{"compound": "F at the asymmetric 61.9° grain boundary (1 -5 5)/(-7 -1 1) (Σ17) in fluorite CoSi2", "system": "lowest arrangement found, 3.96 solute atoms per nm²", "method": "RPBE", "remark": "not checked against measurements; the solute changed the boundary's structure; a lower structure may exist", "⟨E_seg⟩ per solute atom (from its most stable bulk CoSi2 site, negative if bound) [eV]": -2.92}
{"compound": "amorphous Al2O3 with 7.2 OH/nm²", "system": "reaction O-H* + Mo(NtBu)2(NMe2)2 → O-Mo(NtBu)2(NMe2)* + HNMe2 (Mo(NtBu)2(NMe2)2 = bis(tert-butylimido)bis(dimethylamido)molybdenum) at a full inhibitor layer of bis(dimethylamino)dimethylsilane (bound by SiMe2(NMe2)2 + H* → SiC4H12N* + C2H7N; 1.8 per nm²), less one molecule per cell,, 1.11 nm² cell", "method": "HSE06-D3(BJ)//r2SCAN+rVV10", "remark": "not checked against measurements; one patch of a glass that a learned potential made; the slab has a lower form", "ΔE, separated reactants → adsorbed products [eV]": -1.58, "ΔE, separated reactants → separated products [eV]": -1.48}
{"compound": "gaseous Mo(PhEt)(CO)2", "system": "name: dicarbonyl(ethylbenzene)molybdenum", "method": "binary-encounter-Bethe (BEB) theory on Hartree-Fock orbitals with an ωB97M-V threshold", "remark": "not checked against measurements; Hartree-Fock's electronic state may differ from DFT's", "total electron ionization cross section at 50 eV [Å²]": 26.9, "total electron ionization cross section at 70 eV [Å²]": 28.7, "total electron ionization cross section at 100 eV [Å²]": 28.2, "total electron ionization cross section at 200 eV [Å²]": 22.7, "total electron ionization cross section at 500 eV [Å²]": 13.5, "total electron ionization cross section at 1000 eV [Å²]": 8.24}
{"compound": "gaseous NiOCl", "system": "name: chlorooxonickel", "method": "CCSD(T)//ωB97X-D3(BJ)", "remark": "not checked against measurements; lacks the spin-orbit correction", "first adiabatic ionization energy (cation relaxes to a rearranged structure) [eV]": 11.00}
{"compound": "a-In2O3 containing one V_O", "method": "DD-PBE0", "remark": "a learned potential made the glass; not checked against measurements", "std. dev. over samples of the long-range hopping barrier from the deepest site, charge +2 [eV]": 0.20}
{"compound": "anatase TiO2 co-doped with 2 Sc and 1 W on Ti sites per 16 formula units", "system": "lowest arrangement found, stress-free, space group P-4m2, the ideal anatase cell's axes a ≤ b", "method": "r2SCAN+rVV10", "remark": "not checked against measurements; functionals give different space groups", "a-axis length [Å]": 3.802, "cell length b [Å]": 3.802, "lattice constant c [Å]": 9.651, "volume per f.u. [Å³]": 34.87}
{"compound": "bare Mo(110)", "system": "reaction MoCp2H2 → MoH(C5H5)2* + H* (MoCp2H2 = bis(cyclopentadienyl)dihydridomolybdenum) at a full inhibitor layer of aniline (bound by aniline → C6H6N* + ½ H2; 2.6 per nm²), 1.54 nm² cell, gas at 10 Pa", "method": "transition-state theory on optB88-vdW//r2SCAN+rVV10", "remark": "not checked against measurements; a spectator ligand has slipped on or left its metal; assumes that the H is carried off; from a constrained structure, not a true saddle; the inhibitors move aside, over an unknown barrier; with estimated vibrations", "log10 of the site-normalised net rate (s⁻¹) at 150 °C, parallel reactions not considered": -28.7, "log10 of the site-normalised net rate (s⁻¹) at 250 °C, parallel reactions not considered": -23.5, "log10 of the site-normalised net rate (s⁻¹) at 350 °C, parallel reactions not considered": -19.9}
{"compound": "interstitial H in amorphous Ga-Zn oxide (Ga:Zn = 1:1)", "system": "charge 0, with H bonded to Zn at 1.76 Å, Zn at 1.89 Å, and 2.27 Å from the nearest O", "method": "DFT (r2SCAN)", "remark": "a learned potential made the glass", "Bader atomic charge of H [e]": -0.18}
{"compound": "interstitial O at the coincidence interface of Al3Sc(111) with two sheets of graphene", "system": "one solute atom per 0.87 nm², matched at 3:16 surface cells, rotated by 30°, graphene strained by 1.8% and 1.8%", "method": "rev-vdW-DF2", "remark": "the same calculation in r2SCAN missed its lab check; an idealized interface, with no sites tried inside the graphene", "effect of solute on work of separation, per solute atom, Rice-Wang (positive = cohesion-enhancing, negative = embrittling), Al3Sc-side fracture surface carrying the solute [eV]": -0.04}
{"compound": "bimolecular gas-phase insertion step SiH2 + SiH(CH3)3 → CH3SiH2SiH(CH3)CH3", "method": "ωB97M-V//ωB97X-D3(BJ)", "transmission coefficient κ (Eckart tunneling, highest TS, 100 °C)": 1.1, "transmission coefficient κ (Eckart tunneling, highest TS, 200 °C)": 1.1, "transmission coefficient κ (Eckart tunneling, highest TS, 300 °C)": 1, "transmission coefficient κ (Eckart tunneling, highest TS, 400 °C)": 1}
{"compound": "Σ9 (111)/(-1-15)[1-10] asymmetric tilt grain boundary in diamond-cubic C", "method": "DFT (r2SCAN)", "remark": "the boundary was relaxed in a higher electronic state", "radius of the largest sphere that contains no nucleus [Å]": 1.86}
{"compound": "O_i in a-In-Ga-Zn-O (In:Ga:Zn = 3:1:1)", "system": "at a site where it rests at charge 0 as a peroxide ion, with O bonded to In at 2.11 Å, In at 2.11 Å, and O bonded to Zn at 2.06 Å, In at 2.15 Å", "method": "hybrid DFT (HSE06)", "remark": "a learned potential made the glass; not checked against measurements, and a related check on crystals missed; one site in one model", "charge-state transition level (−2/0) referenced to the VBM [eV]": 1.42}
{"compound": "rock-salt MgO", "system": "C_i diffusion, path: the lowest for long-range travel, charge +4", "method": "DFT (r2SCAN)", "remark": "not checked against measurements", "migration energy [eV]": 2.64, "pressure derivative of the migration barrier, dE_m/dP [Å³]": 5.0, "minimum ∂E_m/∂ε_biax over orientations, (001) plane, tensile strain positive [meV/%]": -299, "highest slope of migration energy vs. tensile biaxial strain in the (001) plane among hop orientations [meV/%]": 41, "(∂E_m/∂ε)_min over orientations, uniaxial stress along [110], tension positive [meV/%]": -214, "upper limit over orientations of the slope of hopping barrier versus tensile strain, uniaxial loading along [110] [meV/%]": 24}
{"compound": "dissociation of adsorbed H2 into 2 H adatoms on Ru(0001) with CH2CHCHCH2 preadsorbed at 2.0 nm⁻²", "system": "1.02 nm² cell", "method": "r2SCAN+rVV10//rev-vdW-DF2", "remark": "not checked against measurements; an adsorbed state may be short-lived", "reaction energy at infinite separation of the adsorbed species [eV]": -0.78}
{"compound": "the gas-phase reaction Zr(NEtMe)4 + HF → ZrF(NEtMe)3 + HNEtMe", "method": "transition-state theory on ωB97M(2)//PBE0-D3(BJ)", "remark": "not checked against measurements; the reactants first form a complex; the barrier from the reactants' complex may be much higher", "log10 k_eff (s⁻¹) per molecule at 100 Pa co-reactant pressure and 200 °C": 6.7, "log10 k_eff (s⁻¹) per molecule at 100 Pa co-reactant pressure and 300 °C": 5.9, "log10 k_eff (s⁻¹) per molecule at 100 Pa co-reactant pressure and 400 °C": 5.3}
{"compound": "third transition state in the aqueous cleavage of the Si-N bond of Si(SiH3)(NH2)2-NHSiH3 (a cluster model of silicon-rich nitride) by HF", "system": "3 further explicit waters, etchant at 1 mol/L, associative path; at this point: Si-O forms", "method": "B3LYP-D4/C-PCM", "Si(central)–N(leaving) bond length [Å]": 1.745, "absolute value of the imaginary frequency [cm⁻¹]": 115, "forming Si–O bond distance [Å]": 2.663, "forming bond–leaving group bond angle [deg]": 173}